DFT results

r²SCAN gives a dilute B dopant in C2 Hf1 Nb2 in No. 71 a ΔH_sol(B on C site) of -0.87 eV, an E_sol(B_C) at the solubility limit of 0.77 eV and a ΔV per B-for-C substitution of 2.9 Å3. r²SCAN predicts that a dilute B dopant in C4 Ti2 V3 in No. 12 has a ΔH_sol(B on C site) of -0.50 eV, an E_sol(B_C) at the solubility limit of 0.90 eV and a ΔV per B-for-C substitution of 1.5 Å3.